r²SCAN predicts that the P_C-Hᵢ complex in 4H-carborundum (P6₃mc, no. 186) (most stable geometry for each charge state) (remark: the pair may not be bound; not checked against measurements) has a relaxation volume (charge +2, Fermi level at the valence band top) of 16.4 Å³, a relaxation volume (charge +2, Fermi level at the conduction band bottom) of 17.1 Å³, a slope of the formation energy with tensile biaxial strain in the (001) plane (charge +2, Fermi level at the valence band top) of -430 meV/%, a slope of the formation energy with tensile strain under uniaxial stress along [100] (charge +2, Fermi level at the valence band top, minimum over orientations) of -177 meV/% and a slope of the formation energy with tensile strain under uniaxial stress along [100] (charge +2, Fermi level at the valence band top, maximum over orientations) of -166 meV/%. r²SCAN gives the Cᵢ defect in germanium (most stable geometry for each charge state) a relaxation volume (charge +1, Fermi level at the valence band top) of 15.1 Å³, a relaxation volume (charge +1, Fermi level at the conduction band bottom) of 22.5 Å³, a slope of the formation energy with tensile biaxial strain in the (001) plane (charge +1, Fermi level at the valence band top, minimum over orientations) of -156 meV/%, a slope of the formation energy with tensile biaxial strain in the (001) plane (charge +1, Fermi level at the valence band top, maximum over orientations) of 48 meV/%, a slope of the formation energy with tensile strain under uniaxial stress along [110] (charge +1, Fermi level at the valence band top, minimum over orientations) of -76 meV/% and a slope of the formation energy with tensile strain under uniaxial stress along [110] (charge +1, Fermi level at the valence band top, maximum over orientations) of 72 meV/%. r²SCAN predicts that the Ru_Zn defect in zinc monoxide (most stable geometry for each charge state) (remark: not checked against measurements) has a relaxation volume (charge +1, Fermi level at the valence band top) of 8.3 Å³, a relaxation volume (charge +1, Fermi level at the conduction band bottom) of 10.0 Å³, a slope of the formation energy with tensile biaxial strain in the (001) plane (charge +1, Fermi level at the valence band top) of -89 meV/% and a slope of the formation energy with tensile strain under uniaxial stress along [100] (charge +1, Fermi level at the valence band top) of -23 meV/%. HSE gives C on Si's site next to In on Si's site in diamond cubic Si (Fd-3m) (in its lowest form at each charge) a relaxation volume (charge -1, Fermi level at the valence band top) of -12.9 Å³, a relaxation volume (charge -1, Fermi level at the conduction band bottom) of -10.0 Å³, a slope of the formation energy with tensile biaxial strain in the (001) plane (charge -1, Fermi level at the valence band top) of 99 meV/%, a slope of the formation energy with tensile strain under uniaxial stress along [110] (charge -1, Fermi level at the valence band top, minimum over orientations) of 37 meV/% and a slope of the formation energy with tensile strain under uniaxial stress along [110] (charge -1, Fermi level at the valence band top, maximum over orientations) of 56 meV/%. r²SCAN gives the Cd_Ir defect in iridium (remark: the same calculation in PBEsol missed its lab check) a relaxation volume of 3.9 Å³, a slope of the formation energy with tensile biaxial strain in the (111) plane of -139 meV/% and a slope of the formation energy with tensile strain under uniaxial stress along [100] of -41 meV/%. DD-r2SCAN gives the N_O-Fᵢ complex in indium gallium zinc oxide (P2/m, no. 10) (cation-ordered cell, minimum-energy defect configuration for every charge state) (remark: the pair may not be bound; not checked against measurements) a relaxation volume (charge -1, Fermi level at the valence band top) of 8.2 Å³ and a relaxation volume (charge -1, Fermi level at the conduction band bottom) of 4.6 Å³. DD-r2SCAN predicts that the Fᵢ-Fᵢ complex in gallium mononitride (most stable geometry for each charge state) (remark: not checked against measurements) has a relaxation volume (charge -2, Fermi level at the valence band top) of 17.1 Å³, a relaxation volume (charge -2, Fermi level at the conduction band bottom) of 5.0 Å³, a slope of the formation energy with tensile biaxial strain in the (001) plane (charge -2, Fermi level at the valence band top) of -170 meV/%, a slope of the formation energy with tensile strain under uniaxial stress along [100] (charge -2, Fermi level at the valence band top, minimum over orientations) of -64 meV/% and a slope of the formation energy with tensile strain under uniaxial stress along [100] (charge -2, Fermi level at the valence band top, maximum over orientations) of -43 meV/%. HSE gives the V_O defect in ordered Hf₀.₅Zr₀.₅O₂ (Pc, no. 7) (ordered alloy, lowest-energy configuration for each charge state) (remark: not checked against measurements) a relaxation volume (charge +2, Fermi level at the valence band top) of 1.1 Å³, a relaxation volume (charge +2, Fermi level at the conduction band bottom) of 4.6 Å³, a slope of the formation energy with tensile biaxial strain in the (001) plane (charge +2, Fermi level at the valence band top) of 18 meV/% and a slope of the formation energy with tensile strain under uniaxial stress along [100] (charge +2, Fermi level at the valence band top) of -15 meV/%. r²SCAN gives La on Hf's site in HfO2 (Pca21) (in its lowest form at each charge) (remark: not checked against measurements) a relaxation volume (charge -1, Fermi level at the valence band top) of 14.5 Å³, a relaxation volume (charge -1, Fermi level at the conduction band bottom) of 12.7 Å³, a slope of the formation energy with tensile biaxial strain in the (001) plane (charge -1, Fermi level at the valence band top) of -276 meV/% and a slope of the formation energy with tensile strain under uniaxial stress along [100] (charge -1, Fermi level at the valence band top) of -59 meV/%. HSE predicts that the V_Al defect in aluminium nitride (most stable geometry for each charge state) (remark: not checked against measurements) has a relaxation volume (charge -2, Fermi level at the valence band top) of 5.7 Å³, a relaxation volume (charge -2, Fermi level at the conduction band bottom) of -8.3 Å³, a slope of the formation energy with tensile biaxial strain in the (001) plane (charge -2, Fermi level at the valence band top) of -342 meV/%, a slope of the formation energy with tensile strain under uniaxial stress along [100] (charge -2, Fermi level at the valence band top, minimum over orientations) of -139 meV/% and a slope of the formation energy with tensile strain under uniaxial stress along [100] (charge -2, Fermi level at the valence band top, maximum over orientations) of -113 meV/%. GGA-PBEsol gives the O_N defect in θ-tantalum(III) nitride (remark: not checked against measurements) a relaxation volume of 0.3 Å³, a slope of the formation energy with tensile biaxial strain in the (001) plane of 17 meV/% and a slope of the formation energy with tensile strain under uniaxial stress along [100] of 6 meV/%. RPBE gives a substitutional vanadium impurity in elemental tantalum (Im3̄m, no. 229) (remark: the same calculation in PBEsol missed its lab check) a relaxation volume of -4.3 Å³, a slope of the formation energy with tensile biaxial strain in the (110) plane of 49 meV/% and a slope of the formation energy with tensile strain under uniaxial stress along [100] of 12 meV/%. r²SCAN predicts that the Ga_Ti defect in hexagonal close-packed titanium (remark: the same calculation in PBEsol missed its lab check) has a relaxation volume of -3.8 Å³, a slope of the formation energy with tensile biaxial strain in the (001) plane of 51 meV/% and a slope of the formation energy with tensile strain under uniaxial stress along [100] of 16 meV/%. HSE gives the N_O-Ti_Ga complex in monoclinic gallium sesquioxide (most stable geometry for each charge state) (remark: the pair may not be bound; not checked against measurements) a relaxation volume (charge +2, Fermi level at the valence band top) of 5.0 Å³, a relaxation volume (charge +2, Fermi level at the conduction band bottom) of 19.8 Å³, a slope of the formation energy with tensile biaxial strain in the (001) plane (charge +2, Fermi level at the valence band top) of -211 meV/% and a slope of the formation energy with tensile strain under uniaxial stress along [100] (charge +2, Fermi level at the valence band top) of -101 meV/%. r²SCAN gives Ta on Zr's site next to a vacancy of Zr in monoclinic ZrO2 (P21/c) (in the lowest form on its migration path) (remark: a rival form or path lies close; not checked against measurements) a relaxation volume (charge -3, Fermi level at the valence band top) of 3.8 Å³ and a relaxation volume (charge -3, Fermi level at the conduction band bottom) of 3.4 Å³. r²SCAN gives Ge on Al's site next to interstitial H in alpha-Al2O3 (R-3c) (in its lowest form at each charge) (remark: not checked against measurements) a relaxation volume (charge -2, Fermi level at the valence band top) of 18.6 Å³, a relaxation volume (charge -2, Fermi level at the conduction band bottom) of 2.7 Å³, a slope of the formation energy with tensile biaxial strain in the (001) plane (charge -2, Fermi level at the valence band top) of -691 meV/% and a slope of the formation energy with tensile strain under uniaxial stress along [100] (charge -2, Fermi level at the valence band top) of -244 meV/%. r²SCAN predicts that the Scᵢ defect in scandium monosilicide (Cmcm, no. 63) (remark: another form has nearly the same energy) has a relaxation volume (192-site supercell) of 21.1 Å³, a distance from the defect atom to the nearest Sc atom of 2.45 Å and a Bader charge of the Sc defect atom of 0.77 e. DD-r2SCAN gives O on N's site next to P on Si's site in beta-Si3N4 (P63/m) (in its lowest form at each charge) (remark: not checked against measurements) a relaxation volume (charge -2, Fermi level at the valence band top) of 5.2 Å³, a relaxation volume (charge -2, Fermi level at the conduction band bottom) of 0.7 Å³, a slope of the formation energy with tensile biaxial strain in the (001) plane (charge -2, Fermi level at the valence band top) of -92 meV/%, a slope of the formation energy with tensile strain under uniaxial stress along [100] (charge -2, Fermi level at the valence band top, minimum over orientations) of -50 meV/% and a slope of the formation energy with tensile strain under uniaxial stress along [100] (charge -2, Fermi level at the valence band top, maximum over orientations) of -1 meV/%. r2SCAN (VASP) gives germanium replacing gold at the intrinsic stacking fault on the (111) plane in gold (Fm3̄m, no. 225) a relaxation volume (far from the fault) of 0.8 Å³. HSE predicts that the Mn_Hf defect in hafnon (hafnium(IV) silicate) (most stable geometry for each charge state) (remark: not checked against measurements) has a relaxation volume (charge -1, Fermi level at the valence band top) of -3.5 Å³ and a relaxation volume (charge -1, Fermi level at the conduction band bottom) of -7.5 Å³. DD-r2SCAN predicts that the V_Sn-Hᵢ complex in cassiterite (tin(IV) oxide) (most stable geometry for each charge state) (remark: not checked against measurements) has a relaxation volume (charge -3, Fermi level at the valence band top) of 7.5 Å³, a relaxation volume (charge -3, Fermi level at the conduction band bottom) of -18.4 Å³, a slope of the formation energy with tensile biaxial strain in the (001) plane (charge -3, Fermi level at the valence band top) of -185 meV/% and a slope of the formation energy with tensile strain under uniaxial stress along [100] (charge -3, Fermi level at the valence band top) of -37 meV/%. HSE gives Na on Ca's site in CaF2 (Fm-3m) (in its lowest form at each charge) (remark: not checked against measurements) a relaxation volume (charge 0) of 4.0 Å³. DD-r2SCAN gives the As_Si-Oᵢ complex in α-quartz silicon(IV) oxide (P3₂21, no. 154) (most stable geometry for each charge state) (remark: not checked against measurements) a relaxation volume (charge +1, Fermi level at the valence band top) of 10.7 Å³, a relaxation volume (charge +1, Fermi level at the conduction band bottom) of 31.3 Å³, a slope of the formation energy with tensile biaxial strain in the (001) plane (charge +1, Fermi level at the valence band top) of -5 meV/%, a slope of the formation energy with tensile strain under uniaxial stress along [100] (charge +1, Fermi level at the valence band top, minimum over orientations) of -7 meV/% and a slope of the formation energy with tensile strain under uniaxial stress along [100] (charge +1, Fermi level at the valence band top, maximum over orientations) of 1 meV/%. DD-r2SCAN gives a vacancy of O in bixbyite In2O3 (Ia-3) (in its lowest form at each charge) (remark: not checked against measurements) a relaxation volume (charge +2, Fermi level at the valence band top) of 3.7 Å³, a relaxation volume (charge +2, Fermi level at the conduction band bottom) of 15.1 Å³, a slope of the formation energy with tensile biaxial strain in the (001) plane (charge +2, Fermi level at the valence band top, minimum over orientations) of -45 meV/%, a slope of the formation energy with tensile biaxial strain in the (001) plane (charge +2, Fermi level at the valence band top, maximum over orientations) of -40 meV/%, a slope of the formation energy with tensile strain under uniaxial stress along [110] (charge +2, Fermi level at the valence band top, minimum over orientations) of -41 meV/% and a slope of the formation energy with tensile strain under uniaxial stress along [110] (charge +2, Fermi level at the valence band top, maximum over orientations) of 11 meV/%.